Simulation summary

Task: estimate the rev-vdW-DF2 result for a 2D sheet of monoclinic ordered GeS0.5Se0.5 (space group P21/m, #11) (2 monolayers).
Answer: energy of cleavage 0.53 J/m²

Task: estimate the r2SCAN result for In on the Al site (site 2 of 3) in tetragonal Ru8CuAl7 (space group I4/mmm, #139) (1/14 substitution).
Answer: DOS within ~0.4 eV of EF 0.806 states/eV per atom

Task: estimate the PBE result for Al on the Si site (site 2 of 3) in trigonal WSiC2 (space group P3m1, #156) (1/12 substitution).
Answer: DOS within ~0.4 eV of EF 0.354 states/eV per atom

Task: estimate the PBE+D3(BJ) result for a neutral H interstitial in trigonal HfZrTi2S8 (space group P3m1, #156) (simulation box of 36 atoms).
Answer: max. displacement of host atoms 0.194 Å

Task: estimate the PBEsol result for a (001)-oriented film of MoFe2B4 (thickness ≈ 12 Å, V substituted for the outermost Fe).
Answer: WF 3.77 eV

Task: estimate the PBEsol result for a rhombohedral ScInO3(11-20) slab (space group R3c, #161) (5.4 Å thin film).
Answer: valence band maximum below the vacuum level 6.56 eV

Task: estimate the PBEsol result for a trigonal GeSi2(11-20) slab (space group P3m1, #156) (d_slab = 3.9 Å, hydrogen termination) (remark: doubtful: it includes the strain energy of another functional's geometry).
Answer: surface energy γ relative to the bulk crystal and gas-phase H2 0.125 J/m²

Q: What does vdW-DF2 give for orthorhombic ordered Si0.5Ge0.5 (space group Pmma, #51) (remark: doubtful: it includes the strain energy of another functional's geometry)?
A: The formation enthalpy is 0.07 eV/atom.

Task: estimate the PBE result for the (100) surface of Ge5C (space group Imm2) (3.8 Å film).
Answer: electron affinity χ 4.04 eV

Q: What does LDA give for a neutral Ni vacancy defect in tetragonal Li2FeNiO4 (space group I-4m2, #119) (simulation box of 32 atoms)?
A: The DOS within ~0.4 eV of EF is 0.405 states/eV per atom, the spin polarization around the Fermi energy is -37.05 %, the cell spin magnetic moment is 12.84 μ_B and the maximum local spin moment is 2.645 μ_B.

Q: What does PET-OMat-S (machine-learned potential) give for monoclinic Rb2Sn4Cl5Br5 (space group Cm, #8)?
A: The θD from the mean sound velocity is 101.6 K.

Q: What does MACE-MPA-0 (machine-learned potential) give for a monoclinic NiCu4Al5(010) slab (space group Cm, #8) (4.1 Å thin film)?
A: The E_surf is 1.27 J/m².